Compound, System, Method, Remark, d_min(Al–O) [Å], Maximum Al–O bond length [Å]
"bare, unpassivated amorphous Al2O3", surface Al atom (bonded to 4 O; 1.8 Å below the surface's top heavy atom; one of 9 alike), r2SCAN+rVV10, "one small patch, and a learned potential made the glass", 1.70, 1.83